Computed values

formula & space group & system & measured & functional & remark & result \\
\hline
chalcopyrite lithium indium ditelluride & - & missing Te atom & - & the study of a defect (r2SCAN+rVV10, against HSE06's band edges) & - & ΔH$_{f}$ of the defect at E$_{F}$ = E$_{VBM}$ + E$_{g}$/2 in its most favorable growth limit 1.44 eV \\
tetragonal copper zinc tin sulphide(001) & I$\bar{4}$2m, no. 121 & - & Cu2ZnSnS4 (I-4): ionisation energy 5.28 eV (single crystal, XPS) & r2SCAN+rVV10 & - & semi-local DFT electron affinity (EA) 4.52 eV; depth of the valence band maximum below the vacuum level in semilocal DFT 4.87 eV \\
monoclinic K$_{3}$Er$_{2}$RhS$_{6}$ & C2/m, no. 12 & - & - & r2SCAN & 4f moments left out & net magnetization 0.00 μB/atom \\
cubic B$_{4}$AsP$_{3}$(210) & P$\bar{4}$3m, no. 215 & - & - & r2SCAN+rVV10 & may be polar & surface energy per unit area 2.38 J m-2 \\
trigonal Hf$_{6}$Pt$_{8}$N$_{3}$(0001) & P$\bar{3}$, no. 147 & - & - & r2SCAN & - & surface energy per unit area 0.91 J m-2 \\
hexagonal PtTe(11$\bar{2}$4) & P6$_{3}$/mmc, no. 194 & - & - & r2SCAN & - & surface energy per unit area 0.30 J m-2 \\
orthorhombic Ti$_{9}$Si$_{12}$Se$_{2}$S & Imm2, no. 44 & - & - & r2SCAN & - & ρ$_{calc}$ 4.43 g/cm3; E$_{compound}$ − E$_{competing}$ phases 26 meV/atom; cohesive energy of the solid 5.18 eV per atom; density of states at the Fermi energy 0.30 per eV per atom \\
FeSi-type RuGe & - & - & - & r2SCANh & - & formation energy per atom -0.36 eV per atom \\